{"compound": "Y5NS4", "space_group": "I4/mmm, no. 139", "method": "r²SCAN", "product of resistivity and electron mean free path along the least favourable axis [×10⁻¹⁶ Ω m²]": 26.4}
{"compound": "La4NiBi2", "space_group": "I4/mmm, no. 139", "method": "r2SCAN+rVV10", "product of resistivity and electron mean free path along the least favourable axis [×10⁻¹⁶ Ω m²]": 33.2}
{"compound": "Sr5Al9", "space_group": "R-3m, no. 166", "method": "r²SCAN", "product of resistivity and electron mean free path along the least favourable axis [×10⁻¹⁶ Ω m²]": 93.0}
{"compound": "Hf10Sn7", "space_group": "P-31m, no. 162", "method": "r²SCAN", "product of resistivity and electron mean free path along the least favourable axis [×10⁻¹⁶ Ω m²]": 43.6}
{"compound": "Mg2Rh5Si3", "space_group": "Cmc21, no. 36", "method": "r²SCAN", "product of resistivity and electron mean free path along the least favourable axis [×10⁻¹⁶ Ω m²]": 33.3}
{"compound": "YHfCu6", "space_group": "Pmm2, no. 25", "method": "r²SCAN", "product of resistivity and electron mean free path along the least favourable axis [×10⁻¹⁶ Ω m²]": 18.8}
{"compound": "CaAu7In2Si2", "space_group": "C2/m, no. 12", "method": "r²SCAN", "product of resistivity and electron mean free path along the least favourable axis [×10⁻¹⁶ Ω m²]": 23.4}
{"compound": "SrPt2GaSn", "space_group": "P21/m", "method": "r²SCAN", "product of resistivity and electron mean free path along the least favourable axis [×10⁻¹⁶ Ω m²]": 23.4}